compound & symmetry & system & functional & remark & result & measured \\
\hline
Cs2TaSBr5 & I4mm, no. 107 & - & rev-vdW-DF2 & - & formation enthalpy -1.66 eV atom⁻¹ & - \\
CsBaBr3 & Pnma, no. 62 & - & DFT-HSE06 & - & ρ 3.974 g cm⁻³; ⟨dNN⟩ 3.308 Å; cell length a 8.691 Å; b-axis lattice constant 4.994 Å; cell parameter along the c axis 19.64 Å; average of the 6 shortest interatomic distances from the Ba site 3.281 Å & CsBaBr3 (phase not stated): density = 3.8 g/cm³ (single crystal, Eu-doped) \\
Ba2AuCuAl6 & R-3m & - & DFT-PBEsol & without LO-TO splitting & highest phonon wavenumber at q = 0 (without LO–TO splitting) 453 cm-1 & - \\
α-oxygen & - & at 4.5 GPa & Hartree-Fock & - & total magnetic moment per atom 1.00 μB/atom & - \\